Computed values

rhombohedral LaAlO3 (space group R-3c) by r²SCAN -> ratio of maximum to minimum directional lattice thermal conductivity at 600 K from the Boltzmann transport equation with the r2SCAN functional 1.18, lattice contribution to the thermal conductivity along the least conducting axis at 600 K, calculated by solving the BTE with the r²SCAN functional 5.17 W/m-K, mean phonon Γ/ω at 600 K (r2SCAN BTE) 4.6 %, highest principal lattice thermal conductivity (LTC) at 600 K from an r2SCAN phonon BTE calculation 6.11 W/m-K, phonon mean free path at 50% cumulative lattice thermal conductivity at 600 K (BTE, r2SCAN) 1.7 nm, r2SCAN-BTE orientationally averaged lattice thermal conductivity at 600 K in the isotopically pure limit 5.49 W/m-K